Calculated properties

Ga3B2As4Sb (R3m) by PBEsol+D3(BJ)-ATM => volume 19 Å³/atom
KInO$_{2}$ (P6$_{3}$/mmc), +1% (11$\bar{2}$0) biaxial strain by r2SCAN+D4 (remark: without LO-TO splitting) => top optical phonon 513 cm-1
YLuTa$_{2}$O$_{8}$ (C2) by HSEsol => theoretical band gap 5.6 eV
Mg$_{5}$ZnO$_{6}$ (P$\bar{3}$m1) by DFT-PBEsol => energy of formation -2.5 eV/atom